First-principles data

[VOF(OH)(H2O)3](aq), distorted octahedral, doublet | B3LYP-D4/C-PCM with no outer waters | bond length from V to F: 1.902 Å | bond length from V to oxo: 1.602 Å | bond length from V to hydroxide: 1.901 Å | shortest bond length from V to water: 2.082 Å | longest bond length from V to water: 2.512 Å